r²SCAN run on Ga8AlInAs2P8 (C2) finished: mean interatomic distance between aluminum and its 4 nearest neighbouring atoms = 2.365 Å, mean interatomic distance between indium and its 4 nearest neighbouring atoms = 2.519 Å
r2SCAN+rVV10 run on RhNiCu₂Al₄ (C2, No. 5), Fe dopant on a Ni site, 1 in 4 finished: substitution energy E_sub = 0.8 eV